First-principles data

Compound & Space group & Functional & Remark & Density of states within about 0.2 eV of the Fermi energy [states/eV per atom] \\
\hline
AlGaInP3 & I4mm & SCAN & - & 0.262 \\
AsBaSn & P21/m & r²SCAN & doubtful & 0.447 \\